Formula, Case, Method, Remark, Gallium-71 quadrupolar coupling C_Q [MHz], Electric field gradient asymmetry parameter
amorphous GaZnO_x (Ga/Zn = 2/1), "Ga atom (bonded to 4 O; 3.54 Å from the defect) at an O vacancy (charge 0; the missing O was bonded to 3 Ga; nearest metals Ga at 1.4 Å, Ga at 1.6 Å, Ga at 2.0 Å, Zn at 3.4 Å and Ga at 3.5 Å)", r²SCAN, "such values missed their lab check; a learned potential made the glass; the sign means little, as η is near 1", -8.0, 0.96
amorphous In-Ga oxide (In:Ga = 1:2), "Ga atom (bonded to 5 O; 3.46 Å from the defect) at an O vacancy holding two H (charge +2; as one H on metal and a hydroxyl; the missing O was bonded to 2 In and 1 Ga; nearest metals Ga at 1.9 Å, In at 2.3 Å, In at 2.4 Å, In at 3.4 Å and Ga at 3.5 Å)", r²SCAN, such values missed their lab check; a learned potential made the glass; includes a lasting rearrangement of the glass, 14.7, 0.44